DFT results

Li4SiGe3O10 (P1) by rigid-ion Morse (force field) -> cell volume per atom 13 Å3/atom
C5 Hf1 Nb2 Ta2 (Cm), N-on-C substitution (N_C) (next to 3 Nb and 3 Ta), site fraction 1/15 by revPBE -> average DOS within approximately ±0.4 eV of the Fermi level 0.301 states/eV per atom
NiH (Fm-3m), (110) surface, 9.1 Å film by PET-OMat-S (machine-learned potential) -> surface formation energy 1.5 J/m²
orthorhombic antimony(III) selenide, 2D form, 1 layer thick by LDA -> cleavage energy 0.4 J/m²